Q: What does PBEsol ΔSCF on r2SCAN+rVV10 geometries give for an S atom (in CH3O3S; bonded to 3 O and C; accepting 2 H bonds from O) of the adsorbed product of the step OH* + MeSO3H → O3SMe* + H2O on surface-hydroxylated (0001) α-Al₂O₃ (areal density of bridging OH = 15.3 nm⁻²) (θ = 0.73 nm⁻²) (remark: not checked against measurements; the product may have lower forms)?
A: The S 2p3/2 CLS (ref.: S bonded to 3 O and C in MeSO3H gas) is -2.14 eV.

Q: What does HSE06 ΔSCF on r2SCAN+rVV10 geometries give for an S atom (bonded to H and C, and to Hf of the surface) of intact adsorbed BuSH on a-HfO₂ (6.7 OH/nm²) (θ = 0.84 nm⁻²) (remark: not checked against measurements; one small patch, and a learned potential made the glass)?
A: The core-level S 2p3/2 binding-energy shift (relative to S bonded to H and C in gaseous BuSH) is -0.82 eV.

Task: estimate the RPBE ΔSCF on r2SCAN+rVV10 geometries result for an S atom (in OS; bonded to O, and to 2 Ir of the surface) of reacted SOCl2 (split into OS (on Ir) and 2 × Cl (on Ir)) on adsorbate-free Ir (111) facet (θ = 0.98 nm⁻²) (remark: not checked against measurements; other products may be lower).
Answer: S 2p3/2 core-level shift relative to S bonded to O and 2 Cl in gas-phase SOCl₂, with the work function of the adsorbate-free surface added -5.33 eV

Task: estimate the RPBE ΔSCF on r2SCAN+rVV10 geometries result for an S atom (in C4H4S; bonded to C, and to 2 Mo of the surface) of reacted thiophene (rearranged) on adsorbate-free Mo (110) facet (θ = 0.89 nm⁻²) (remark: not checked against measurements; other products may be lower).
Answer: core-level S 2p3/2 binding-energy shift (relative to S bonded to 2 C in gaseous thiophene, after adding the adsorbate-free surface's work function) -2.93 eV